We ran DFT (r2SCAN) on Li$_5$TaSi$_2$O$_9$ [P4mm] and found that its theoretical direct band gap is 3.71 eV. When the lithium beryllium palladium bromide LiBePdBr$_5$ [Pm] is calculated with r2SCAN+rVV10, the static k value is 6.1. We ran r2SCAN+rVV10 on the calcium tantalum vanadium oxide CaTaVO$_6$ [P1] and found that its frequency of the most intense infrared-active mode is 719 cm^-1, its integrated molar absorption coefficient of the strongest IR line is 1872 km/mol per formula unit, its total IR intensity per unit volume is 91.04 km/mol per Å³, its IR intensity ratio I$_{max}$/ΣI is 18 % and its ω$_{max}$(Γ) without LO-TO splitting is 904 cm^-1. When InBF4 [P-43m] is calculated with r2SCAN+rVV10, the total magnetic moment per atom is 0.00 μB/atom. When Ca2TiO4 [I4/mmm] is calculated with hybrid DFT (HSE06), the heat of formation is -3.16 eV per atom. We ran r2SCAN+rVV10 on the sodium platinum sulfide Na$_2$PtS$_2$ [Cmc2$_1$] (remark: without LO-TO splitting) and found that its highest-frequency Γ mode without LO–TO splitting is 361 cm^-1. When Sr2Pt [Pnma] is calculated with DFT (r2SCAN), the total magnetic moment per atom is 0.00 μB/atom. When the lithium rhenium ruthenium phosphide Li$_2$ReRuP$_2$ [P-4m2] is calculated with DFT (r2SCAN), the V/N is 15.3 Å^3/atom. When Er2OS2 [P21/c] is calculated with DFT (r2SCAN), the maximum directional lattice thermal conductivity at 300 K from the Boltzmann transport equation with r2SCAN is 4.29 W/mK, the mean free path above which phonons carry half of the heat at 300 K (Boltzmann transport, r²SCAN) is 44.1 nm, the isotope-pure κ$_{ph}$ at T = 300 K, averaged over directions (BTE, r2SCAN) is 3.79 W/mK and the four-phonon scattering fraction for heat-carrying modes at 300 K from the Boltzmann transport equation with r2SCAN is 4 %. We ran DFT (PBEsol) on CaSn [Cmmm] and found that its heat of formation is -0.68 eV per atom. Experiment gives CaSn (Cmcm) a formation enthalpy of -38 kcal/mol (298 K). When the thorium thallium antimonide Th$_2$TlSb [R-3m] is calculated with DFT-LDA, the heat of formation is -0.46 eV per atom. When the magnesium beryllium fluoride MgBeF$_4$ [Cmcm] is calculated with r2SCAN, of the electrons alone, the linear birefringence is 0.005 and the optical index n is 1.384. We ran DFT (r2SCAN) on HfRuSn [P-62m] and found that its total magnetic moment per atom is 0.00 μB/atom. We ran r2SCAN+rVV10 on AgI (silver(I) iodide) [P6$_3$/mmc] and found that its mass density is 6.94 g/cm³, its energy above the lowest-energy combination of other phases is 16 meV/atom and its E$_{coh}$ per atom is 2.56 eV per atom. When AgI (phase not stated) is measured, the cohesive energy is 453.23 kJ/mol (298 K). When AgI (β) is measured, the density is 5.67 g/cm³ (β form or βγ mixture at ordinary temperature). When the lead tin chloride PbSnCl$_4$ [P2$_1$/m] is calculated with r2SCAN+rVV10 (remark: without LO-TO splitting), the highest-frequency Γ mode without LO–TO splitting is 240 cm^-1. We ran optB86b-vdW on the palladium hafnium sulfide PdHfS$_4$ [P-3m1] and found that its V/N is 20.3 Å^3/atom.